* Ti3GeN (space group #63), neutral N-site vacancy, 30-atom cell, from the pure elements: DFT (PBEsol) defect formation energy 4.69 eV
* In7As5Sb2 (space group I-4m2), neutral In vacancy (site 3 of 4), 28-atom cell, from the pure elements: DFT (r2SCAN) defect formation energy 2.80 eV
* Rb2TeBr4I2 (space group #87), neutral Te-site vacancy, 36-atom cell, from the pure elements: r2SCAN+rVV10 defect formation energy 2.60 eV
* MgSn4Te5 (space group #12), neutral Te-site vacancy (site 2 of 3), 30-atom cell, from the pure elements: hybrid DFT (HSE06) (remark: doubtful: it includes the strain energy of another functional's geometry) defect formation energy 2.11 eV